Simulation summary

DFT (r2SCAN) gives AlNO4 [P3121, No. 152] (strained +4.5% in shear between [0001] and [1-100]) an E_strained − E_unstrained of 2.996 meV/atom and a shear stress σ_s of 2.135 GPa.